Calculated properties

[PBEsol] ZrGaSe (P4/nmm), P substituting for Se, 1 in 8: DOS within ~0.4 eV of EF = 0.436 states/eV per atom